compound & system & theory & remark & result \\
\hline
dried amorphous SiO2, with strained, exposed Si and 1.4 free OH per nm² & C atom (bonded to 3 H and S) of intact adsorbed MeSO3H, coverage 0.69 per nm² & PBEsol ΔSCF on r2SCAN+rVV10 geometries & not checked against measurements; one small patch, and a learned potential made the glass; the surface is metastable, as it has a lower form; at best metastable, as a reacted form is lower & core-level C 1s binding-energy shift (relative to C bonded to 3 H and S in gaseous MeSO3H) 0.03 eV \\
β-silicon nitride & carbon–aluminum complex (C(Si)–Al(Si)), charge -1, atom: C with 4 N at 1.45 to 1.58 Å, part of the defect & PBEsol ΔSCF on r2SCAN geometries & such values missed their lab check & core-level C 1s binding-energy shift (relative to C on Si's site at charge 0) -0.66 eV \\
NiSi(010) (clean surface, Pnma indexing, b = shortest axis) & C atom (in CH3; bonded to 3 H, and to Si of the surface) of reacted AlMe3 (split into C2H6Al (on Ni and Si) and CH3 (on Si)), adsorbed at a surface density of 0.89 × 10¹⁴ per cm² & PBEsol ΔSCF on r2SCAN+rVV10 geometries & not checked against measurements; the thin slab distorts; the surface is metastable, as it has a lower form; other products may be lower & core-level C 1s binding-energy shift (relative to C bonded to 3 H and Al in gaseous AlMe3, after adding the adsorbate-free surface's work function) -1.21 eV \\
(2×2)-O/Ru(0001) (0.25 ML, hcp hollow) & C atom (bonded to H, 2 C and Ru; C-C 1.41 Å, C-Ru 2.25 Å; one of 6 alike) of intact adsorbed (benzene)(1,3-cyclohexadiene)ruthenium, adsorbed at a surface density of 0.99 × 10¹⁴ per cm² & RPBE ΔSCF on r2SCAN+rVV10 geometries & not checked against measurements & core-level C 1s binding-energy shift (relative to C bonded to H, 2 C and Ru in gaseous Ru(C6H6)(chd), 1.41, 1.42 and 2.24 Å from its heavy neighbours, after adding the adsorbate-free surface's work function) -0.17 eV \\
amorphous Al2O3 bearing 7.2 OH groups per square nanometer & C atom (bonded to H and 2 N) of intact adsorbed imidazole, adsorbed at a surface density of 0.90 × 10¹⁴ per cm² & r2SCAN ΔSCF on r2SCAN+rVV10 geometries & not checked against measurements; one small patch, and a learned potential made the glass; the surface is metastable, as it has a lower form & core-level C 1s binding-energy shift (relative to C bonded to H and 2 N in gaseous imidazole) 0.57 eV; initial-state part of the C 1s shift (relative to C bonded to H and 2 N in gaseous imidazole) 1.62 eV; final-state (screening) part of the C 1s shift (relative to C bonded to H and 2 N in gaseous imidazole) -1.05 eV \\
adsorbate-free W(110) & C atom (in C3H9Si; bonded to 3 H and Si, and to W of the surface; one of 2 alike) of the adsorbed product of the step SiMe3(NMe2) → SiMe3* + NMe2*, adsorbed at a surface density of 0.88 × 10¹⁴ per cm² & r2SCAN ΔSCF on r2SCAN+rVV10 geometries & not checked against measurements; the product may have lower forms & core-level C 1s binding-energy shift (relative to C bonded to 3 H and Si in gaseous SiMe3(NMe2), after adding the adsorbate-free surface's work function) -0.83 eV; initial-state part of the C 1s shift (relative to C bonded to 3 H and Si in gaseous SiMe3(NMe2), after adding the adsorbate-free surface's work function) 2.00 eV; final-state (screening) part of the C 1s shift (relative to C bonded to 3 H and Si in gaseous SiMe3(NMe2), after adding the adsorbate-free surface's work function) -2.83 eV \\
silicon-I & carbon–boron complex (C(i)–B(Si)), charge -1, atom: C with 1 B at 1.48 Å and 2 Si at 1.83 Å, part of the defect & PBEsol ΔSCF on r2SCAN geometries & such values missed their lab check; one k-point can split like atoms by about 0.3 eV & core-level C 1s binding-energy shift (relative to C on Si's site at charge 0) -2.51 eV \\
bare TiN (100) substrate & C atom (bonded to 2 H and 2 C; 3.2 Å above the adsorbate-free surface's top heavy atom) of intact adsorbed butanal, adsorbed at a surface density of 0.86 × 10¹⁴ per cm² & RPBE ΔSCF on r2SCAN+rVV10 geometries & not checked against measurements; the hole is probably overscreened in this small cell & core-level C 1s binding-energy shift (relative to C bonded to 2 H and 2 C in gaseous butanal, 1.50 and 1.52 Å from its heavy neighbours, after adding the adsorbate-free surface's work function) -3.27 eV \\
bare amorphous InGaZnO4 substrate & C atom (in C10H30N5Ta; bonded to 3 H and N; one of 10 alike) of reacted Ta(NMe2)5 (split into C8H24N4Ta (on Ga and O) and C2H6N (on Ga)), adsorbed at a surface density of 0.86 × 10¹⁴ per cm² & r2SCAN ΔSCF on r2SCAN+rVV10 geometries & not checked against measurements; one small patch, and a learned potential made the glass; other products may be lower & core-level C 1s binding-energy shift (relative to C bonded to 3 H and N in gaseous Ta(NMe2)5) 0.58 eV; initial-state part of the C 1s shift (relative to C bonded to 3 H and N in gaseous Ta(NMe2)5) 1.62 eV; final-state (screening) part of the C 1s shift (relative to C bonded to 3 H and N in gaseous Ta(NMe2)5) -1.04 eV \\
O-covered Ir(111) (0.25 ML, fcc sites, 2×2) & C atom (in C4H10AlO; bonded to 3 H and Al) of reacted AlMe2(OiPr) (split into C4H10AlO (on Ir and O) and CH3 (on O)), adsorbed at a surface density of 0.98 × 10¹⁴ per cm² & RPBE ΔSCF on r2SCAN+rVV10 geometries & not checked against measurements; other products may be lower & core-level C 1s binding-energy shift (relative to C bonded to 3 H and Al in gaseous AlMe2(OiPr), after adding the adsorbate-free surface's work function) -0.93 eV \\
bare GaAs (110) substrate & C atom (in C6H18HfN3; bonded to 3 H and N; one of 6 alike) of the adsorbed product of the step Hf(NMe2)4 → Hf(NMe2)3* + NMe2*, adsorbed at a surface density of 0.74 × 10¹⁴ per cm² & HSE06 ΔSCF on r2SCAN+rVV10 geometries & not checked against measurements; the product may have lower forms & core-level C 1s binding-energy shift (relative to C bonded to 3 H and N in gaseous Hf(NMe2)4) -0.37 eV \\
m-phase HfO2(001) contacted on both sides by Ti3AlC(001) & C atom (bonded to 6 Ti at 2.02 to 2.21 Å; 3.0 Å from the defect's centre; 1.9 Å into the electrode from the electrode's outer plane) at interstitial O (4.1 Å into the electrode from the electrode's outer plane) in a stack & r2SCAN ΔSCF & atoms' shifts narrowly missed their lab check; one small model of the interface; the stack's own moments are left out & core-level C 1s binding-energy shift (relative to the same atom without the defect) 0.05 eV \\
Mo(110) with one threefold-site O atom per two top-layer Mo atoms (2×1 periodicity) & C atom (in C2H5Zn; bonded to 3 H and C) of reacted ZnEt2 (split into C2H5Zn (on Mo) and C2H5 (on Mo)), adsorbed at a surface density of 0.89 × 10¹⁴ per cm² & PBEsol ΔSCF on r2SCAN+rVV10 geometries & not checked against measurements; other products may be lower & core-level C 1s binding-energy shift (relative to C bonded to 3 H and C in gaseous ZnEt2, after adding the adsorbate-free surface's work function) -1.00 eV \\
pristine CoSi2(111) terminated by a complete Si–Co–Si triple layer & C atom (bonded to O and Co; C-O 1.14 Å, C-Co 1.75 Å) of intact adsorbed Co(CO)3(NO), adsorbed at a surface density of 0.91 × 10¹⁴ per cm² & PBEsol ΔSCF on r2SCAN+rVV10 geometries & not checked against measurements; at best metastable, as a reacted form is lower & core-level C 1s binding-energy shift (relative to C bonded to O and Co in gaseous Co(CO)3(NO), after adding the adsorbate-free surface's work function) -2.11 eV \\
hydroxylated (-111) surface of monoclinic HfO2 with 2.3 terminal and 2.3 bridging OH groups per nm² & C atom (in C10H24MoN3; bonded to 3 H and N; one of 2 alike) of the adsorbed product of the step O-H* + Mo(NtBu)2(NMe2)2 → O-Mo(NtBu)2(NMe2)* + HNMe2, adsorbed at a surface density of 0.76 × 10¹⁴ per cm² & r2SCAN ΔSCF on r2SCAN+rVV10 geometries & not checked against measurements; the product may have lower forms & core-level C 1s binding-energy shift (relative to C bonded to 3 H and N in gaseous Mo(NtBu)2(NMe2)2) -0.77 eV; initial-state part of the C 1s shift (relative to C bonded to 3 H and N in gaseous Mo(NtBu)2(NMe2)2) 0.36 eV; final-state (screening) part of the C 1s shift (relative to C bonded to 3 H and N in gaseous Mo(NtBu)2(NMe2)2) -1.13 eV \\
hydroxylated monoclinic ZrO2(-111), with 4.5 bridging OH per nm² & C atom (in C5H7O2; bonded to H and 2 C) of reacted acetylacetone (enol) (split into C5H7O2 (on Zr) and H (on O)), coverage 0.75 per nm² & HSE06 ΔSCF on r2SCAN+rVV10 geometries & not checked against measurements; other products may be lower & core-level C 1s binding-energy shift (relative to C bonded to H and 2 C in gaseous Hacac) -1.13 eV \\
Si0.5Ge0.5(100)-(2×1), with one H on each dimer atom & C atom (in C3H7O; bonded to H, O and 2 C) of reacted acetone (turned into C3H7O (with H from the slab, on Si)), coverage 0.82 per nm² & HSE06 ΔSCF on r2SCAN+rVV10 geometries & not checked against measurements; one random arrangement of the alloy; other products may be lower & core-level C 1s binding-energy shift (relative to C bonded to O and 2 C in gaseous acetone) -2.88 eV \\
adsorbate-free Rh(111) & C atom (bonded to 2 H and O, and to Rh of the surface) of intact adsorbed HCHO, adsorbed at a surface density of 1.01 × 10¹⁴ per cm² & r2SCAN ΔSCF on r2SCAN+rVV10 geometries & not checked against measurements & core-level C 1s binding-energy shift (relative to C bonded to 2 H and O in gaseous HCHO, after adding the adsorbate-free surface's work function) -5.17 eV; initial-state part of the C 1s shift (relative to C bonded to 2 H and O in gaseous HCHO, after adding the adsorbate-free surface's work function) -0.53 eV; final-state (screening) part of the C 1s shift (relative to C bonded to 2 H and O in gaseous HCHO, after adding the adsorbate-free surface's work function) -4.64 eV \\
model 4 of SiO2 on polar 4H-SiC surfaces & C atom (bonded to 2 H at 1.08 to 1.09 Å and 2 C at 1.60 Å; bonded to the added H; 0.6 Å into the 4H-SiC from the interface at the Si face (0001) of 4H-SiC) at a regular C-C bond with added H (charge -1; 0.5 Å into the 4H-SiC from the interface at the Si face (0001) of 4H-SiC) in a stack & HSE06 ΔSCF & atoms' shifts narrowly missed their lab check; one small model of the interface; the named bond stays whole, and another breaks & core-level C 1s binding-energy shift (relative to the mean line inside the 4H-SiC without the defect) 0.91 eV \\
bare RuAl (110) substrate & C atom (bonded to H, 2 C and Ru; one of 8 alike) of intact adsorbed RuCp2, adsorbed at a surface density of 1.00 × 10¹⁴ per cm² & r2SCAN ΔSCF on r2SCAN+rVV10 geometries & not checked against measurements; at best metastable, as a reacted form is lower; the hole is probably overscreened in this small cell; a charge-transfer final state, so the main line may lie higher & core-level C 1s binding-energy shift (relative to C bonded to H, 2 C and Ru in gaseous RuCp2, after adding the adsorbate-free surface's work function) -0.02 eV; final-state (screening) part of the C 1s shift (relative to C bonded to H, 2 C and Ru in gaseous RuCp2, after adding the adsorbate-free surface's work function) -1.36 eV \\